DFT results

We ran r2SCAN on orthorhombic barium gallate (Cmc21) (remark: signs depend on the cell's orientation) and found that its piezoelectric stress coefficient (e15) is -0.05 C/m², its piezoelectric stress coefficient (e24) is 0.03 C/m², its piezoelectric stress coefficient (e31) is 0.06 C/m², its piezoelectric stress coefficient (e32) is -0.22 C/m² and its piezoelectric stress coefficient (e33) is 0.79 C/m².
When FeGa2(PO4)3 (C2) is calculated with r2SCAN+U and HSE06 (remark: signs depend on the cell's orientation), the piezoelectric stress coefficient (e14) is 0.10 C/m², the piezoelectric stress coefficient (e16) is -0.17 C/m², the piezoelectric stress coefficient (e21) is -0.17 C/m², the piezoelectric stress coefficient (e22) is 0.25 C/m², the piezoelectric stress coefficient (e23) is -0.01 C/m² and the piezoelectric stress coefficient (e25) is -0.04 C/m².
We ran r2SCAN+U+rVV10 and HSE06 on monoclinic CoW2Cl10 (Cc) (remark: signs depend on the cell's orientation) and found that its piezoelectric stress coefficient (e31) is -0.01 C/m², its piezoelectric stress coefficient (e32) is -0.01 C/m², its piezoelectric stress coefficient (e33) is 0.00 C/m² and its piezoelectric stress coefficient (e35) is 0.00 C/m².
When orthorhombic zirconium molybdate (Pmn21) is calculated with r2SCAN (remark: signs depend on the cell's orientation), the piezoelectric stress coefficient (e15) is 0.27 C/m², the piezoelectric stress coefficient (e24) is 0.06 C/m², the piezoelectric stress coefficient (e31) is 0.50 C/m², the piezoelectric stress coefficient (e32) is 0.31 C/m² and the piezoelectric stress coefficient (e33) is 0.55 C/m².
When monoclinic BaAu2GeSe2S2 (C2) is calculated with r2SCAN+rVV10 and r2SCAN (remark: signs depend on the cell's orientation), the piezoelectric stress coefficient (e34) is -0.19 C/m² and the piezoelectric stress coefficient (e36) is 0.05 C/m².
When orthorhombic GeRuS (Pmn21) is calculated with r2SCAN (remark: signs depend on the cell's orientation), the piezoelectric stress coefficient (e15) is 0.16 C/m², the piezoelectric stress coefficient (e24) is 0.48 C/m², the piezoelectric stress coefficient (e31) is 0.42 C/m², the piezoelectric stress coefficient (e32) is 0.51 C/m² and the piezoelectric stress coefficient (e33) is 0.86 C/m².
We ran r2SCAN on monoclinic barium sulfite (Pm) (remark: signs depend on the cell's orientation) and found that its piezoelectric stress coefficient (e31) is 0.01 C/m², its piezoelectric stress coefficient (e32) is 0.02 C/m², its piezoelectric stress coefficient (e33) is -0.04 C/m² and its piezoelectric stress coefficient (e35) is 0.27 C/m².
We ran r2SCAN on MgNb4O10 (P1) (remark: signs depend on the cell's orientation) and found that its piezoelectric stress coefficient (e31) is 0.07 C/m², its piezoelectric stress coefficient (e32) is 0.12 C/m², its piezoelectric stress coefficient (e33) is -0.46 C/m², its piezoelectric stress coefficient (e34) is 0.07 C/m², its piezoelectric stress coefficient (e35) is 0.31 C/m² and its piezoelectric stress coefficient (e36) is 0.26 C/m².
We ran r2SCAN+rVV10 and r2SCAN on triclinic MgAl2Te3Se (P1) (remark: signs depend on the cell's orientation) and found that its piezoelectric stress coefficient (e11) is 0.00 C/m², its piezoelectric stress coefficient (e12) is -0.01 C/m², its piezoelectric stress coefficient (e13) is -0.01 C/m², its piezoelectric stress coefficient (e14) is -0.11 C/m², its piezoelectric stress coefficient (e15) is 0.01 C/m² and its piezoelectric stress coefficient (e16) is 0.00 C/m².
When monoclinic YTiO3 (Cc) is calculated with r2SCAN+U and HSE06 (remark: signs depend on the cell's orientation), the piezoelectric stress coefficient (e11) is -0.98 C/m², the piezoelectric stress coefficient (e12) is -0.01 C/m², the piezoelectric stress coefficient (e13) is 0.06 C/m², the piezoelectric stress coefficient (e15) is -0.32 C/m², the piezoelectric stress coefficient (e24) is 0.61 C/m² and the piezoelectric stress coefficient (e26) is -0.47 C/m².
When tetragonal Cu2AlBSe4 (I-4) is calculated with r2SCAN (remark: signs depend on the cell's orientation), the piezoelectric stress coefficient (e14) is -0.04 C/m², the piezoelectric stress coefficient (e15) is -0.07 C/m², the piezoelectric stress coefficient (e31) is -0.09 C/m² and the piezoelectric stress coefficient (e36) is 0.10 C/m².
When chalcopyrite In0.5Al0.5As is calculated with r2SCAN+rVV10 and r2SCAN (remark: signs depend on the cell's orientation), the piezoelectric stress coefficient (e14) is -0.02 C/m² and the piezoelectric stress coefficient (e36) is -0.04 C/m².
We ran r2SCAN and HSE06 on Gd3GaO6 (Cmc21) (remark: signs depend on the cell's orientation) and found that its piezoelectric stress coefficient (e15) is 0.30 C/m², its piezoelectric stress coefficient (e24) is 0.17 C/m², its piezoelectric stress coefficient (e31) is -0.08 C/m², its piezoelectric stress coefficient (e32) is -0.23 C/m² and its piezoelectric stress coefficient (e33) is 0.19 C/m².
We ran r2SCAN on orthorhombic sodium germanate (Cmc21) (remark: signs depend on the cell's orientation) and found that its piezoelectric stress coefficient (e15) is 0.11 C/m², its piezoelectric stress coefficient (e24) is 0.12 C/m², its piezoelectric stress coefficient (e31) is 0.19 C/m², its piezoelectric stress coefficient (e32) is 0.24 C/m² and its piezoelectric stress coefficient (e33) is -0.92 C/m².
When In3CrS6 (R3) is calculated with r2SCAN and PBEsol+U (remark: signs depend on the cell's orientation), the piezoelectric stress coefficient (e11) is -0.13 C/m², the piezoelectric stress coefficient (e14) is -0.04 C/m², the piezoelectric stress coefficient (e15) is -0.02 C/m², the piezoelectric stress coefficient (e22) is -0.09 C/m², the piezoelectric stress coefficient (e31) is 0.07 C/m² and the piezoelectric stress coefficient (e33) is 0.29 C/m².
We ran r2SCAN+U and HSE06 on grattarolaite (Fe3O3(PO4)) (remark: signs depend on the cell's orientation) and found that its piezoelectric stress coefficient (e15) is 0.35 C/m², its piezoelectric stress coefficient (e22) is 0.52 C/m², its piezoelectric stress coefficient (e31) is 0.51 C/m² and its piezoelectric stress coefficient (e33) is 0.40 C/m².
When CsTi3O(PO4)(P2O7)2 (Cm) is calculated with r2SCAN (remark: signs depend on the cell's orientation), the piezoelectric stress coefficient (e31) is -0.08 C/m², the piezoelectric stress coefficient (e32) is -0.02 C/m², the piezoelectric stress coefficient (e33) is -0.03 C/m² and the piezoelectric stress coefficient (e35) is -0.12 C/m².
We ran r2SCAN+U and HSE06 on monoclinic Ba3CaMo2O9 (C2) (remark: signs depend on the cell's orientation) and found that its piezoelectric stress coefficient (e14) is -0.18 C/m², its piezoelectric stress coefficient (e16) is -0.45 C/m², its piezoelectric stress coefficient (e21) is -0.96 C/m², its piezoelectric stress coefficient (e22) is -0.57 C/m², its piezoelectric stress coefficient (e23) is -1.18 C/m² and its piezoelectric stress coefficient (e25) is -0.02 C/m².
When trigonal cesium tellurite (P321) is calculated with r2SCAN+rVV10 and r2SCAN (remark: signs depend on the cell's orientation), the piezoelectric stress coefficient (e11) is 0.29 C/m² and the piezoelectric stress coefficient (e14) is 0.06 C/m².
We ran r2SCAN on tetragonal MgGa2SiAs4 (I-42m) (remark: signs depend on the cell's orientation) and found that its piezoelectric stress coefficient (e14) is 0.06 C/m² and its piezoelectric stress coefficient (e36) is 0.06 C/m².
We ran r2SCAN+rVV10 and r2SCAN on triclinic ordered InTe0.5S2.5 (P1) (remark: signs depend on the cell's orientation) and found that its piezoelectric stress coefficient (e31) is -0.22 C/m², its piezoelectric stress coefficient (e32) is -0.25 C/m², its piezoelectric stress coefficient (e33) is 0.04 C/m², its piezoelectric stress coefficient (e34) is -0.13 C/m², its piezoelectric stress coefficient (e35) is 0.56 C/m² and its piezoelectric stress coefficient (e36) is 0.09 C/m².
We ran r2SCAN+U and PBEsol+U on monoclinic Bi12MnO20 (C2) (remark: signs depend on the cell's orientation) and found that its piezoelectric stress coefficient (e34) is 1.08 C/m² and its piezoelectric stress coefficient (e36) is 0.05 C/m².
When wurtzite beryllium telluride is calculated with r2SCAN (remark: signs depend on the cell's orientation), the piezoelectric stress coefficient (e15) is 0.10 C/m², the piezoelectric stress coefficient (e31) is 0.13 C/m² and the piezoelectric stress coefficient (e33) is -0.37 C/m².
When tetragonal Mg2Cd3TeS4 (I-4m2) is calculated with r2SCAN+rVV10 and r2SCAN (remark: signs depend on the cell's orientation), the piezoelectric stress coefficient (e15) is -0.21 C/m² and the piezoelectric stress coefficient (e31) is -0.34 C/m².
When tetragonal Ga2SiS (I-42d) is calculated with r2SCAN (remark: signs depend on the cell's orientation), the piezoelectric stress coefficient (e14) is 0.42 C/m² and the piezoelectric stress coefficient (e36) is 0.36 C/m².
We ran r2SCAN on NaLa(CO3)2 (Pmc21) (remark: signs depend on the cell's orientation) and found that its piezoelectric stress coefficient (e15) is -0.09 C/m², its piezoelectric stress coefficient (e24) is 0.03 C/m², its piezoelectric stress coefficient (e31) is -0.17 C/m², its piezoelectric stress coefficient (e32) is 0.07 C/m² and its piezoelectric stress coefficient (e33) is 0.08 C/m².
When orthorhombic Mg3WN4 (Pmn21) is calculated with r2SCAN (remark: signs depend on the cell's orientation), the piezoelectric stress coefficient (e15) is 0.18 C/m², the piezoelectric stress coefficient (e24) is 0.26 C/m², the piezoelectric stress coefficient (e31) is 0.51 C/m², the piezoelectric stress coefficient (e32) is 0.45 C/m² and the piezoelectric stress coefficient (e33) is -1.32 C/m².
We ran r2SCAN on orthorhombic cadmium germanium nitride (Pna21) (remark: signs depend on the cell's orientation) and found that its piezoelectric stress coefficient (e15) is -0.41 C/m², its piezoelectric stress coefficient (e24) is -0.38 C/m², its piezoelectric stress coefficient (e31) is -0.48 C/m², its piezoelectric stress coefficient (e32) is -0.55 C/m² and its piezoelectric stress coefficient (e33) is 0.86 C/m².
When orthorhombic SrCo(AsO4)(OH) (P212121) is calculated with r2SCAN+U and HSE06 (remark: signs depend on the cell's orientation), the piezoelectric stress coefficient (e14) is -0.07 C/m², the piezoelectric stress coefficient (e25) is -0.01 C/m² and the piezoelectric stress coefficient (e36) is -0.13 C/m².
When triclinic GeSbF5 (P1) is calculated with r2SCAN+rVV10 and r2SCAN (remark: signs depend on the cell's orientation), the piezoelectric stress coefficient (e21) is -0.43 C/m², the piezoelectric stress coefficient (e22) is -0.33 C/m², the piezoelectric stress coefficient (e23) is -0.12 C/m², the piezoelectric stress coefficient (e24) is -0.57 C/m², the piezoelectric stress coefficient (e25) is 0.00 C/m² and the piezoelectric stress coefficient (e26) is 0.31 C/m².
We ran r2SCAN on GaOF (P41212) (remark: signs depend on the cell's orientation) and found that its piezoelectric stress coefficient (e14) is 0.05 C/m².
When orthorhombic BaP10 (Cmc21) is calculated with r2SCAN (remark: signs depend on the cell's orientation), the piezoelectric stress coefficient (e15) is -0.18 C/m², the piezoelectric stress coefficient (e24) is -0.19 C/m², the piezoelectric stress coefficient (e31) is 0.03 C/m², the piezoelectric stress coefficient (e32) is -0.22 C/m² and the piezoelectric stress coefficient (e33) is -0.14 C/m².